When Cl hopping between interstitial positions in hexagonal VN [P-6m2] (at the rate-limiting saddle point for three-dimensional migration, Cl adjacent to 3 N and 4 V, while at equilibrium Cl replaces one N and pushes it off its site) is calculated with r2SCAN, the shortest Cl-N distance is 1.83 Å, the shortest Cl-V distance is 1.98 Å, the distance of Cl from the nearest ideal N site is 1.34 Å and the length of Cl's hop is 1.57 Å.